Compound & Space group & Functional & Exfoliation energy normalised by in-plane area [meV/Å^2] \\
\hline
Sb1 Si1 Te3 & #148 & r²SCAN+D3 & 17.7 \\
rhombohedral BS & R-3m & rev-vdW-DF2 & 18.2 \\
hexagonal W$_{2}$Se$_{3}$S & P6$_{3}$/mmc & r²SCAN+rVV10 & 22.9 \\
monoclinic VBrF$_{2}$ & C2/m & r²SCAN+U+rVV10 & 13.4 \\
orthorhombic GeSe & Cmcm & rev-vdW-DF2 & 27.8 \\
monoclinic GaInSe$_{3}$S$_{2}$ & Cc & r²SCAN+rVV10 & 19.2 \\
3R-WS$_{2}$ & - & r²SCAN+D4 & 20.3 \\